Within HSE06, TlMgTiBr₆ [Cc, #9] is found to have a theoretical E_gap of 2.53 eV.

Within HSE06, VAu₅ [Cmmm, #65] is found to have a theoretical E_gap of 0.00 eV.

CsCuSb₂Cl₈ [P-1, #2] was studied in r2SCAN+rVV10, where its theoretical E_gap equals 1.36 eV.

Within HSE06, C₂H₃AgN₄ [C2/c, #15] is found to have a theoretical E_gap of 4.89 eV.

Within HSE06, Tl₂LaNpSe₄ [P2/m, #10] is found to have a theoretical E_gap of 1.97 eV.

Within HSE06, potassium hexafluoropalladate(IV) [P-3m1, #164] is found to have a theoretical E_gap of 4.40 eV.

Hf₂Co₃Al [P6₃/mmc, #194] was studied in r²SCAN, where its theoretical E_gap equals 0.00 eV.

Within HSE06, Gd₃U₂O₁₀ [Cm, #8] is found to have a theoretical E_gap of 2.33 eV.